DFT results

HSE06 run on ordered Sc0.125Al0.875N (space group Cm), Sr_Al defect, chemically ordered alloy, 2a site, 4 N neighbors, mean bond length 1.91 Å (remark: this charge state isn't settled) finished: Sr–N nearest-neighbour bond length for charge -1 = 2.30 angstrom, off-center displacement of Sr (charge state -1) = 0.05 angstrom
DD-RSH-CAM run on ordered Ga0.125Al0.875N (space group Cm), Sr_Al defect, chemically ordered alloy, 2a site, 4 N neighbors, mean bond length 1.90 Å finished: Sr–N nearest-neighbour bond length for charge -1 = 2.29 angstrom, off-center displacement of Sr (charge state -1) = 0.01 angstrom